DFT results

| Formula | Space group | System | Method | Remark | Specific surface energy [J m⁻²] |
|---|---|---|---|---|---|
| Ti₃C | Immm, no. 71 | (010) face, 12.5 Å film | GGA-PBEsol | - | 1.98 |
| Co₂NiAg | I4/mmm, no. 139 | (100) face, 3.6 Å film | r²SCAN | - | 1.51 |
| NbW₂Ge₂Si₄ | I4mm, no. 107 | (110) face, 9.2 Å film | SCAN+rVV10 | doubtful: it includes the strain energy of another functional's geometry | 2.45 |
| Mn₅Co₂ | C2/c, no. 15 | (110) face, 7.9 Å film | MACE-MPA-0 (machine-learned potential) | - | 2.77 |